First-principles data

| Formula | Symmetry | Theory | Result |
|---|---|---|---|
| ScGa2AlO6 | C2/m, no. 12 | MACE-MPA-0+D3(BJ) (machine-learned potential) | energy of formation -2.65 eV/atom |
| Cu2TiAs2 | P-3m1 | HSE12s | calculated band gap 0.00 eV |